Calculated properties

We ran rev-vdW-DF2 on an ordered monolayer of the alcohol C10H5F17O (R-OH → RO* + H*, R = 1H,1H,2H,2H-perfluorodecyl, H* on a surface anion) on bare monoclinic ZrO2(-111) (3.38 molecules per nm², 3 per cell) (remark: this kind of calculation missed its lab check; such tilts were far too large; protons moved, so the layer isn't quite the equation's product) and found that its avg. tail tilt vs. surface normal is 35 °.